DFT results

formula & symmetry & case & theory & remark & result \\
\hline
NaAsS2(001) slab & C2/c, monoclinic & 11.0 Å thin film & hybrid DFT (HSE06) & - & surface formation energy 0.1 J/m^2 \\
intermetallic MoAl(110) slab & Fd-3m, cubic & 6.5 Å thin film & HSEsol & doubtful: it includes the strain energy of another functional's geometry & surface formation energy 2.5 J/m^2 \\
Al5Se8 & - & (001) film, about 10 Å thick, with Te for the outermost Se & hybrid DFT (HSE06) & doubtful & mean density of states in a window of roughly ±0.2 eV centred on EF 0.173 states/eV per atom \\
intermetallic NiBi4 & P4/nbm, tetragonal & - & DFT (LDA) & - & mean density of states in a window of roughly ±0.2 eV centred on EF 0.492 states/eV per atom \\